DFT results

Formula  System  Functional  Remark  Ground-state partial charge on Hf from Bader analysis [e]  Bader charge on Hf in the core-hole state, including the charge of the hole [e]
hydroxylated monoclinic HfO2(-111), with 2.3 terminal OH and 2.3 bridging OH per nm²  surface Hf atom (bonded to 6 O, and to Ru of the adsorbate; 1.9 Å below the adsorbate-free surface's top heavy atom) beside the adsorbed product of the step O-H* + RuCp2 → O-Ru(C5H5)* + CpH, coverage 0.76 per nm²  r2SCAN on r2SCAN+rVV10 geometries  the product may have lower forms  2.55  2.63